Simulation summary

crystal; system; theory; remark; Marcus activation energy for hole capture by the defect in charge state +2 [eV]
c-In2O3; rhenium on the indium site, on the In site with 6 O neighbours at a mean 2.19 Å, net spin 1 μB at charge +3 and 2 μB at charge +2; DD-r²SCAN; "the host also self-traps holes; such barriers missed their lab check, and real ones can be far lower"; 0.15